Relaxed structures from a DFT study of an O vacancy near the interface of SiO2 on 4H-SiC(1-100)

They can include metastable forms and reference structures, such as a clean host or a free molecule. Learned potentials proposed many of the starting structures, and made any amorphous part.

A periodic cell (C160H8O137Si224), relaxed in HSE06:
529
Lattice="12.3112 10.0772 0 -12.3112 10.0772 0 -0.1149 0.7693 25.09" pbc="T T T"
Si -4.68 5.164 0.187
Si 4.536 5.281 0.195
C -4.541 7.07 0.204
C 7.77 7.072 0.209
C -7.699 7.193 0.166
C 4.614 7.193 0.168
H -9.269 10.029 0.189
H 3.042 10.028 0.188
Si -4.682 15.244 0.198
Si 4.531 15.357 0.185
Si 1.486 5.295 0.336
C 1.497 7.184 0.258
Si 1.484 15.371 0.33
C 1.496 17.261 0.253
Si -1.557 5.145 0.368
C -1.564 7.037 0.381
Si -1.558 15.222 0.37
C -1.564 17.114 0.38
Si 3.034 2.785 1.147
C -3.156 4.541 1.139
Si -9.248 7.762 1.142
Si -6.139 7.77 1.064
Si 3.064 7.763 1.144
Si 6.173 7.771 1.066
Si 6.101 12.769 1.15
Si 3.031 12.863 1.134
C -3.155 14.618 1.144
C -6.229 14.654 1.066
C 6.081 14.654 1.056
Si -0.011 2.649 1.173
Si -3.122 2.696 1.24
C -0.006 4.535 1.189
C 3.042 4.679 1.202
Si -3.093 7.755 1.21
Si -0.026 7.76 1.198
Si 9.219 7.756 1.212
C -9.262 9.63 1.212
C -0.072 9.638 1.211
C 3.049 9.631 1.212
C -6.137 9.654 1.176
C -3.115 9.652 1.198
C 6.174 9.655 1.176
C 9.197 9.652 1.197
Si -0.012 12.726 1.174
Si -6.209 12.769 1.155
Si -3.122 12.774 1.244
C -0.006 14.613 1.189
C 3.039 14.756 1.196
Si -0.026 17.837 1.196
C -0.071 19.715 1.211
C 1.534 2.087 2.044
Si -7.712 10.28 2.035
Si 4.598 10.281 2.033
C -7.753 12.178 2.019
C 1.534 12.165 2.041
C 4.555 12.18 2.013
C -1.564 2.08 2.082
Si -10.806 10.271 2.055
Si -4.641 10.267 2.105
Si -1.584 10.263 2.11
Si 1.504 10.272 2.054
Si 7.67 10.267 2.103
Si 10.728 10.263 2.109
C -4.673 12.163 2.082
C -1.564 12.157 2.085
C 7.637 12.163 2.077
Si -6.197 5.218 2.88
Si -3.13 5.212 2.922
Si 6.116 5.218 2.885
C -6.158 7.116 2.861
C 3.058 7.14 2.93
C 6.154 7.117 2.863
Si -3.128 15.289 2.927
C 3.058 17.216 2.929
Si -0.026 5.201 2.958
Si 3.05 5.253 2.962
C -3.101 7.107 2.958
C -0.023 7.101 2.954
Si -0.025 15.278 2.959
Si 3.049 15.329 2.958
C -3.101 17.185 2.96
C -0.022 17.178 2.954
Si -1.568 2.704 3.84
Si 1.516 2.707 3.823
C -4.665 4.595 3.807
C -1.583 4.591 3.82
C 1.514 4.597 3.848
C 4.591 4.601 3.812
Si -4.645 7.735 3.82
Si -1.562 7.732 3.844
Si 1.516 7.748 3.832
Si 7.666 7.736 3.82
Si -7.704 7.752 3.79
Si 4.608 7.754 3.79
C -10.808 9.634 3.83
C -7.712 9.64 3.814
C 1.503 9.636 3.83
C 4.599 9.642 3.812
Si -7.735 12.787 3.807
Si -4.656 12.784 3.839
Si -1.567 12.781 3.844
Si 1.516 12.785 3.823
Si 4.573 12.788 3.803
Si 7.653 12.784 3.835
C -4.664 14.672 3.811
C -1.581 14.668 3.825
C 1.514 14.674 3.85
C 4.589 14.678 3.81
Si -1.561 17.809 3.845
Si 1.516 17.824 3.832
C -4.64 9.623 3.858
C -1.573 9.621 3.864
C 7.671 9.624 3.856
C 10.739 9.62 3.862
Si -0.029 0.184 4.726
C -0.028 2.081 4.71
Si -9.26 10.261 4.703
Si -6.185 10.265 4.715
Si -3.106 10.259 4.742
Si -0.029 10.263 4.727
Si 3.05 10.263 4.703
Si 6.126 10.265 4.713
Si 9.205 10.259 4.739
C -9.264 12.157 4.701
C -6.196 12.158 4.698
C -3.109 12.157 4.725
C -0.028 12.16 4.715
C 3.046 12.159 4.703
C 6.114 12.158 4.694
C 9.201 12.157 4.718
Si -4.653 5.227 5.589
Si -1.577 5.226 5.596
Si 1.505 5.227 5.618
Si 4.591 5.228 5.585
C -7.712 7.124 5.576
C -4.643 7.119 5.596
C -1.568 7.116 5.613
C 1.511 7.122 5.612
C 4.6 7.125 5.575
C 7.667 7.118 5.596
Si -4.652 15.304 5.592
Si -1.575 15.302 5.602
Si 1.505 15.304 5.622
Si 4.589 15.305 5.586
C -1.566 17.192 5.615
C 1.511 17.198 5.613
Si -0.038 2.707 6.479
C -3.108 4.597 6.482
C -0.047 4.596 6.49
C 3.055 4.596 6.488
Si -6.178 7.746 6.476
Si -3.104 7.744 6.496
Si -0.034 7.744 6.501
Si 3.06 7.743 6.481
Si 6.131 7.746 6.478
C -9.264 9.63 6.481
C -6.181 9.633 6.485
C -3.099 9.632 6.51
C -0.032 9.632 6.499
C 3.046 9.632 6.479
C 6.13 9.633 6.483
C 9.212 9.632 6.506
Si -9.268 12.782 6.468
Si -6.188 12.783 6.463
Si -3.104 12.783 6.497
Si -0.037 12.785 6.486
Si 3.041 12.784 6.472
Si 6.122 12.782 6.459
Si 9.206 12.784 6.489
C -6.192 14.67 6.468
C -3.108 14.672 6.486
C -0.045 14.674 6.501
C 3.052 14.674 6.496
C 6.12 14.67 6.466
Si -3.106 17.821 6.493
Si -0.032 17.819 6.505
Si 3.059 17.819 6.484
C -0.032 19.707 6.499
C 1.495 2.076 7.345
C -7.725 12.156 7.326
C 4.586 12.156 7.325
C 7.662 12.158 7.35
C -1.565 2.088 7.388
Si -10.805 10.26 7.372
Si -7.724 10.261 7.355
Si -4.642 10.265 7.375
Si -1.561 10.266 7.399
Si 1.505 10.265 7.372
Si 4.587 10.26 7.354
Si 7.67 10.265 7.37
Si 10.749 10.267 7.394
C -4.651 12.158 7.357
C -1.563 12.166 7.399
C 1.495 12.159 7.356
C -6.168 7.118 8.245
C 6.139 7.118 8.248
Si -6.195 15.303 8.236
Si 6.121 15.304 8.233
Si -3.103 5.23 8.263
Si -0.058 5.226 8.269
Si 3.055 5.223 8.269
C -3.101 7.123 8.273
C -0.044 7.119 8.281
C 3.061 7.118 8.263
Si -3.106 15.306 8.264
Si -0.054 15.303 8.283
Si 3.052 15.301 8.282
C -3.105 17.198 8.268
C -0.041 17.196 8.289
C 3.06 17.195 8.27
Si 1.482 2.693 9.108
C -4.656 4.598 9.093
C 1.486 4.583 9.111
Si -7.691 7.734 9.141
Si 1.509 7.745 9.135
Si 4.615 7.731 9.146
Si 7.67 7.75 9.149
C -7.718 9.617 9.12
C -4.635 9.637 9.146
C 1.498 9.632 9.148
C 4.592 9.616 9.118
C 7.678 9.635 9.14
Si -7.725 12.786 9.076
Si -4.654 12.787 9.124
Si 1.483 12.776 9.124
Si 4.59 12.784 9.075
Si 7.66 12.787 9.115
C -4.659 14.674 9.095
C 1.485 14.667 9.148
Si -1.565 2.715 9.173
C -1.586 4.608 9.21
C 4.602 4.598 9.167
Si -1.58 7.748 9.189
Si -4.639 7.751 9.152
C -10.812 9.628 9.151
C -1.556 9.638 9.178
C 10.753 9.636 9.171
Si -1.563 12.791 9.186
C -1.589 14.683 9.213
C 4.606 14.673 9.164
Si -1.585 17.825 9.181
Si 1.511 17.82 9.151
C -9.266 12.121 9.899
C 3.049 12.126 9.905
C 6.106 12.148 9.948
Si -9.254 10.228 10.003
Si 3.056 10.229 10.001
Si -6.189 10.269 9.992
Si -3.097 10.276 10.045
Si 6.125 10.266 9.984
Si 9.215 10.277 10.039
C -6.213 12.15 9.958
C -3.12 12.16 10.018
C 9.192 12.159 10.009
C -0.022 2.091 10.08
Si -0.023 10.269 10.083
C -0.017 12.175 10.106
Si -0.027 20.344 10.075
Si -4.662 5.239 10.838
Si -4.671 15.314 10.838
Si 1.481 5.227 10.862
C -7.647 7.118 10.926
C -4.633 7.14 10.935
C 1.513 7.122 10.894
C 4.653 7.115 10.939
C 7.673 7.136 10.932
Si 1.478 15.315 10.913
C 1.516 17.206 10.928
Si 4.63 5.221 10.988
Si -1.586 5.256 11.027
C -1.595 7.149 11.004
Si -1.602 15.336 11.019
Si 4.647 15.301 10.973
C -1.606 17.229 10.988
Si -9.297 12.784 11.59
Si 3.031 12.778 11.601
C 3.011 4.586 11.713
C 6.134 9.682 11.749
Si -6.264 12.76 11.71
Si 6.064 12.756 11.698
C 3.031 14.667 11.732
C -3.19 4.568 11.778
Si 3.085 7.699 11.761
Si -6.14 7.816 11.829
Si -0.014 7.752 11.806
Si 6.167 7.809 11.826
C -9.238 9.578 11.789
C 3.068 9.572 11.779
C -6.184 9.693 11.761
C -3.093 9.698 11.833
C 9.22 9.7 11.829
Si -3.111 12.766 11.789
Si 9.205 12.766 11.779
C -6.115 14.628 11.839
C -3.203 14.647 11.784
C 6.207 14.628 11.842
Si -0.035 17.841 11.802
Si 3.109 17.78 11.768
Si -0.023 2.744 11.882
C -0.022 4.633 11.889
Si -3.137 7.821 11.87
C -0.016 9.621 11.881
Si -0.017 12.831 11.92
C -0.052 14.728 11.924
Si -3.143 17.902 11.864
C -0.022 19.704 11.877
C 1.585 2.051 12.624
Si 4.587 10.282 12.635
C 1.612 12.131 12.649
C -7.832 12.21 12.605
C -4.721 12.204 12.627
C 4.511 12.172 12.576
C 7.6 12.203 12.619
C -1.579 2.091 12.692
Si -10.746 10.224 12.682
Si 1.571 10.224 12.684
Si -7.732 10.307 12.656
Si -4.667 10.339 12.663
Si 7.645 10.338 12.654
C -1.582 12.165 12.706
Si -1.548 10.292 12.781
Si 10.76 10.297 12.786
O -3.613 4.938 13.135
O -3.638 15.03 13.135
O 3.166 6.936 13.219
O 3.279 17.004 13.217
O 0.035 7.076 13.3
O -0.081 17.182 13.302
Si 2.733 5.359 13.412
Si 2.984 15.415 13.435
O -5.926 7.516 13.456
O 6.382 7.518 13.454
O -3.34 7.569 13.5
Si -5.179 14.523 13.494
Si 7.153 14.522 13.5
O -3.344 17.654 13.495
Si 0.362 5.481 13.556
Si 0.077 15.589 13.61
H -1.628 2.494 13.712
H -1.646 12.55 13.732
O 2.025 2.599 13.901
O 2.122 12.605 13.928
O -5.002 12.918 13.865
O 7.311 12.912 13.859
H 4.627 9.83 14.04
H -7.686 9.851 14.059
Si -8.645 12.93 14.119
Si 3.762 12.86 14.111
O -10.569 9.722 14.214
O -4.699 9.734 14.178
O 1.749 9.716 14.214
O 7.608 9.741 14.171
O 1.56 15.33 14.177
Si -4.651 8.108 14.325
Si 7.655 8.116 14.319
O 3.993 14.484 14.31
O 3.731 4.481 14.38
O -1.476 9.83 14.353
O 10.831 9.846 14.365
O -0.542 5.04 14.831
O -5.697 5.121 14.825
O -5.794 15.185 14.794
O -0.915 15.183 14.816
O -8.17 12.221 15.463
O 4.208 12.171 15.475
Si 1.783 8.996 15.656
O 2.812 17.811 15.741
Si 1.782 19.072 15.654
O 2.8 7.722 15.752
O -4.641 7.83 15.916
O 7.66 7.841 15.91
Si -1.102 9.424 15.879
O 0.253 18.606 15.947
Si -1.108 19.497 15.889
O 0.255 8.53 15.951
Si -0.837 4.675 16.375
Si -0.931 14.771 16.38
Si -6.188 15.229 16.354
Si 6.139 15.23 16.363
O -1.183 3.097 16.451
O -7.207 6.398 16.48
O 5.105 6.403 16.509
O -1.255 13.188 16.456
O -2.336 8.7 16.594
O -2.342 18.763 16.604
O -9.995 10.091 16.734
O 2.312 10.091 16.738
Si -8.304 7.514 16.83
Si 4 7.515 16.843
O -0.764 10.71 16.775
O 11.548 10.692 16.806
Si -8.081 12.918 16.918
Si 4.235 12.912 16.913
O -2.113 5.436 17.002
O -6.782 13.85 16.952
O 5.526 13.855 16.954
O -7.659 9.009 17.079
O 4.641 9.011 17.088
O 2.999 13.929 17.121
O 0.504 15.007 17.126
O -4.795 15.313 17.11
O -2.112 15.54 17.148
O 3.012 3.865 17.177
O 0.522 4.926 17.246
O -4.814 5.243 17.181
Si -3.779 8.348 17.225
Si 8.512 8.358 17.224
Si -0.549 2.025 17.482
Si -0.583 12.118 17.464
Si -8.686 10.138 17.699
Si 3.616 10.143 17.709
O 0.965 12.504 17.715
O 1.001 2.401 17.75
Si 1.569 14.002 17.845
Si 1.594 3.901 17.918
Si -3.442 5.51 17.938
O -8.071 11.624 17.893
O 4.221 11.634 17.912
O -4.517 9.613 17.972
O 7.791 9.639 17.96
Si -3.496 15.602 17.979
O 3.258 7.11 18.229
O 3.269 17.186 18.218
O -3.577 7.111 18.289
O -3.662 17.206 18.308
O -1.226 2.145 18.934
O -1.252 12.213 18.921
O -3.375 4.354 19.094
O -3.475 14.442 19.128
O -9.093 9.603 19.173
O 3.208 9.604 19.182
O 1.826 14.409 19.383
O 1.867 4.293 19.45
Si -4.292 10.199 19.503
Si 8.02 10.212 19.495
Si -8.968 8.027 19.552
Si 3.342 8.029 19.562
O -2.722 9.79 19.642
O 9.587 9.797 19.64
O -4.426 11.861 19.78
O 7.896 11.876 19.758
O -7.497 7.777 20.159
O 4.818 7.782 20.156
Si -3.768 13.333 20.304
Si 8.575 13.342 20.277
O -0.608 8.174 20.375
O -0.614 18.252 20.364
Si -1.02 2.17 20.54
O 2.088 7.641 20.474
O -5.304 9.321 20.472
O 7.009 9.328 20.465
Si -1.028 12.253 20.523
O 2.083 17.721 20.457
Si -1.635 9.387 20.763
Si -1.641 19.462 20.761
Si 1.219 4.336 20.923
Si 1.213 14.426 20.876
O 0.194 13.18 21.012
O -2.404 2.803 21.075
O 0.193 3.096 21.054
O 0.422 5.747 21.072
Si 0.625 7.357 21.085
Si -6.207 8.079 21.076
Si 6.11 8.082 21.073
O -0.782 10.74 21.053
O 11.53 10.731 21.061
O -2.408 12.892 21.067
O 0.413 15.832 21.054
Si 0.621 17.44 21.073
O -5.379 6.693 21.253
O 6.934 6.692 21.256
O -4.53 14.269 21.431
O 7.802 14.29 21.385
O 2.442 4.13 21.991
O -2.624 8.988 21.968
O 9.681 8.976 21.962
O 2.433 14.227 21.958
Si -4.503 5.658 22.155
Si -4.514 15.73 22.169
O -3.068 6.44 22.352
O -3.075 16.507 22.362
O -6.826 8.36 22.535
O 5.488 8.363 22.532
O 0.638 7.898 22.594
O 0.638 17.98 22.582
Si -2.932 7.897 23.083
O -9.373 8.982 23.141
O 2.939 8.98 23.143
Si -2.935 17.968 23.084
Si 2.752 4.507 23.529
Si 2.741 14.589 23.505
Si -7.835 8.938 23.63
Si 4.479 8.937 23.629
O -4.981 5.464 23.709
Si 1.411 8.796 23.668
O -11.547 10.303 23.705
O 0.764 10.303 23.707
O -4.995 15.548 23.722
Si 1.41 18.873 23.662
O 4.1 5.418 23.779
O -7.339 10.499 23.76
O 4.971 10.498 23.76
O 4.089 15.5 23.767
O 1.466 5.421 23.932
O -4.305 8.24 23.924
O 8.005 8.238 23.927
O -1.817 10.949 23.917
O 10.495 10.947 23.916
O -4.661 10.98 23.884
O 7.651 10.977 23.883
O 1.457 15.5 23.923
H -1.62 5.502 24.047
H -1.622 15.576 24.05
O -1.662 8.116 24.067
O -1.662 18.191 24.066
Si -0.328 1.037 24.586
O 2.867 3.26 24.596
Si -0.328 11.115 24.586
Si -6.135 11.197 24.576
Si 6.177 11.196 24.575
Si -3.239 11.286 24.625
Si 9.072 11.284 24.624
O 2.859 13.345 24.579
O -0.089 2.653 24.786
O -0.091 12.731 24.787
O -6.347 12.804 24.767
O 5.963 12.803 24.763
O -3.228 12.905 24.834
O 9.083 12.904 24.831
